Task: estimate the DFT (r2SCAN) result for Cu₃Ca₂ in Cmcm, orthorhombic.
Answer: K_0 48 GPa